Simulation summary

1. dissociation of adsorbed CH3CH(CH2)NC(CH3)N into adsorbed CH3C(N)NCH(CH2)CH2 and H on the Al/Co-terminated CoAl(110) surface: harmonic transition-state theory on r²SCAN+rVV10//rev-vdW-DF2 (remark: the same calculation in rev-vdW-DF2 missed its lab check on barriers; the slab's lower magnetic state isn't used) log10 k_fwd (s⁻¹) at 200 °C 4.0, log10 k_fwd (s⁻¹) at 300 °C 5.6, log10 k_fwd (s⁻¹) at 400 °C 6.7, log10 of the site-normalized backward rate constant in s⁻¹ at unit coverages, 300 °C 3.0
2. ScOsB2 (space group Pnma), r2SCAN structure, axes b < a < c: HSE Sharvin conductance per unit area through the (111) plane 0.199 ×10¹⁵ S/m²
3. wurtzite gallium mononitride (space group P63mc), point defect Li_Ga, charge 0, spin 1, about Cs symmetry, nucleus: Ga with 4 N at 1.91 to 1.96 Å, 3.84 Å from the atom with the most spin, mean of 2 alike: DD-PBE0 on HSE06 geometries ⁶⁹Ga nuclear quadrupole coupling eQV_zz/h -12.6 MHz, Voronoi atomic spin population ρ 0.001 electrons
4. reaction NH* + O* → OH* + N* on N/Ti-terminated TiN(100): RPBE//rev-vdW-DF2 (remark: not checked against measurements) surface reaction energy ΔE, each adsorbate in its own cell 1.32 eV
5. orthorhombic Hf0.5Zr0.5O2(100) on amorphous SiO2, O atom (bonded to 2 Hf at 2.05 to 2.13 Å and 1 Zr at 2.13 Å; 2.7 Å from the defect's centre; 5.6 Å into the orthorhombic Hf0.5Zr0.5O2 from the interface) at an O vacancy (charge 0; 3.0 Å into the orthorhombic Hf0.5Zr0.5O2 from the interface) in a stack: HSE06 ΔSCF (remark: atoms' shifts narrowly missed their lab check; one small model of the interface; the alloy is an ordered stand-in) defect-induced shift in the O 1s binding energy of the same atom -0.02 eV
6. monoclinic P21/c Hf0.5Zr0.5O2 with 3.12% cation-site Mg doping and 1.56% of O sites vacant for charge compensation, clamped to the polar phase's (001) plane at -1% biaxial strain, in its own lowest orientation, one quasi-random Zr16Hf15MgO63 cell: GGA-PBEsol (remark: not checked against measurements) smallest pseudocubic lattice constant 4.983 Å, intermediate edge length of the pseudocubic cell 5.181 Å, largest pseudocubic lattice parameter 5.319 Å
7. monoclinic zirconium(IV) oxide, point defect Ge_Zr, charge -2, atom: O with 3 Zr at 2.10 to 2.16 Å and 1 Ge at 2.70 Å, 2.7 Å from the defect: PBEsol ΔSCF on r²SCAN geometries (remark: such values missed their lab check) oxygen 1s core-electron binding energy minus its value at the same site in the defect-free lattice -0.86 eV, O 1s BE shift referenced to the mean over O sites in the pristine host -0.64 eV
8. amorphous InGaZnO4 of low density (5.53 g/cm³), O atom (of a hydroxyl; neighbours Ga at 1.90 Å (which has 4 O), Ga at 2.06 Å (5 O); H at 1.002 Å; 1.0 Å from the defect) at an O vacancy holding two H (charge +2; as one H on metal and a hydroxyl; the missing O was bonded to 1 Ga and 2 Zn; nearest metals Ga at 2.1 Å, Zn at 2.2 Å, Zn at 2.5 Å, Zn at 3.3 Å and Ga at 3.9 Å): LAK ΔSCF on r²SCAN geometries (remark: a learned potential made the glass; without the cell's charged background, about 0.2 eV higher per unit of positive charge) O 1s XPS binding energy shift vs. the mean over O atoms in the defect-free film 1.96 eV